Simulation summary

* Co<sub>7</sub>NiSi<sub>16</sub> [Fm-3m], point defect C<sub>i</sub>: PBEsol C-induced change in net cell magnetic moment (one atom added) 0.00 μB
* (010)-oriented MnNi<sub>3</sub>Ga surface [C2/c]: r2SCAN surface energy γ 2.0 J m-2
* (210)-oriented NaPd<sub>3</sub>S<sub>4</sub> surface [Pm-3n]: r2SCAN workfunction 4.6 eV
* Mg<sub>2</sub>Cd<sub>2</sub>TeSe<sub>3</sub> [C2]: r2SCAN+rVV10 net magnetic moment μ 0.0 μ_B/atom